The etch step (*O)SiF3 + MeOH(g) → *OH + SiF3(OCH3)(g) (MeOH breaking the last Si-O back bond; once the site has reacted with 2 HF) on a-SiO<sub>2</sub> with 4.1 surface OH sites per nm² (Si site with initial Si-F bond lengths of 1.56, 1.57 and 1.57 Å and Si-O of 1.60 Å, cleavage of the 1.60 Å bond, 1.45 nm² surface cell) was studied in rev-vdW-DF2//r2SCAN+rVV10 (remark: not checked against measurements; a better way to the gas may need less; one patch of a glass that a learned potential made; one site of one small amorphous model; the surface is metastable, as it has a lower form), where its energy required to desorb the volatile reaction product equals 0.61 eV.